Computed values

With rev-vdW-DF2, we obtain for Si$_{3}$H$_{8}$(ads) → SiH$_{3}$SiHSiH$_{3}$(ads) + H(ads) on Mo$_{3}$Si(110) (Si termination, I precoverage 5.9 nm⁻²) (slab area 1.35 × 10⁻¹⁴ cm² per cell) (remark: the layer rearranges into a higher form than its reference, and a lower one may exist) a d$_{TS}$(Si-H), breaking bond of 2.24 angstrom, a ν$_{imag}$ of the transition state (magnitude, slab frozen) of 432 cm-1, a Bader charge on the adsorbate in the transition state (net) of -0.36 e and a ZPE(TS) − ZPE(reactant state) of -0.04 eV.
Calculations on La on Al's site next to interstitial H in α-Al2O3 (R-3c) (charge 0, spin 1/2, about C1 symmetry, nucleus: O with 4 Al at 1.88 to 2.02 Å and 1 H at 2.00 Å, 2.0 Å from the atom with the most spin) with HSE06 (remark: this charge is never the stable one) yield a ¹⁷O A-tensor eigenvalue of smallest magnitude of -35.5 MHz, an intermediate-magnitude principal value of the ¹⁷O hyperfine tensor of -35.6 MHz, a ¹⁷O A-tensor eigenvalue of largest magnitude of -66.3 MHz and a core-polarization contribution to the ¹⁷O isotropic hyperfine coupling constant of 7.60 MHz.
With PBEsol, we obtain for the band of the scissor of NH2 bonded to Si (mixed with the scissor of NH2 bonded to Hf; 3 modes per cell) at the reacting site before the step N-H* + N-Hf(NH2)3* → (N)2Hf(NH2)2* + NH3 (earlier: HfCl4 binds at N-H and loses Cl as HCl, then NH3 replaces the grafted group's Cl with NH2, releasing HCl (three times)) on (0001) surface of β-Si$_{3}$N$_{4}$ bearing 6.0 NH$_{2}$ and 6.0 NH per square nanometer (computational cell 1.5 nm² in area) (remark: such values missed their lab check in r2SCAN+rVV10) an intensity-weighted harmonic frequency ΣI_iω_i/ΣI_i of 1507 cm-1.
Calculations on an O vacancy in amorphous In-Ga-Zn oxide (In:Ga:Zn = 2:3:1) (mean over sites) with r2SCAN (remark: a learned potential made the glass; not checked against measurements; the RPA puts such levels lower in energy; some of its traps are shallow in r2SCAN, and may ionise in a larger cell) yield a (+2/0) level's depth below the conduction band minimum of -0.29 eV.
With HSE06 on r²SCAN geometries, we obtain for a Zn atom (neighbours O at 1.91, 1.97, 1.99 and 2.00 Å; nearest metal Ga at 2.97 Å; 3.87 Å from the defect) at an O vacancy holding one H (charge 0; as H on metal; the missing O was bonded to 1 In, 1 Ga and 1 Zn; nearest metals Ga at 2.1 Å, Zn at 2.2 Å, In at 2.5 Å, Zn at 3.0 Å and Zn at 3.5 Å) in amorphous In-Ga-Zn oxide (In:Ga:Zn = 4:2:3) (remark: a learned potential made the glass; it may ionize in a larger cell; this form is never the stable one in HSE06) a l = 0 component of the spin population in the atom's PAW augmentation sphere of 0.003 electrons, a p-orbital spin population in the atom's PAW sphere of 0.004 electrons and a net spin of d character in the atom's projector augmented-wave sphere of 0.002 electrons.
With harmonic transition-state theory on RPBE//rev-vdW-DF2, we obtain for the reaction HfCp2Cl2* + SiI3* → HfCp2Cl* + SiClI3* on Si-terminated HfSi(210) (axes b < c < a) (remark: an adsorbate has partly split; a pose with a barely broken bond is lower; only an estimate, as no saddle converged) a log₁₀(k_−1/s⁻¹), reverse step, per site with θ = 1 for each reacting adsorbate, T = 300 °C of 10.6.
With HSE06-D3(BJ)//r²SCAN+rVV10, we obtain for a neutral Sn atom on In's site in clean InSb(110) (1.80 nm² cell) (remark: r2SCAN+rVV10 missed its lab check) a ΔE$_{seg}$ from layer 6 to the surface layer, negative when the atom prefers the surface layer of -0.64 eV, a segregation energy from the sixth atomic layer to the second atomic layer, negative if favourable of -0.15 eV, an E$_{seg}$(6→3), negative = favourable of -0.09 eV and an energy change on moving the atom from the sixth to the fourth layer of -0.01 eV.
Calculations on an O atom (bonded to 3 In; 2.80 Å from the defect) at interstitial H (charge -1; as H on metal; nearest metals Zn at 1.7 Å, In at 1.9 Å, Zn at 2.9 Å, Zn at 3.3 Å and Zn at 3.4 Å) in a-InZnO (In:Zn = 1:1) with HSE06 on r²SCAN geometries (remark: such values missed their lab check; a learned potential made the glass; usually not the lowest form at this charge; includes a lasting rearrangement of the glass) yield a ¹⁷O NMR quadrupolar coupling parameter C_Q of 5.81 MHz.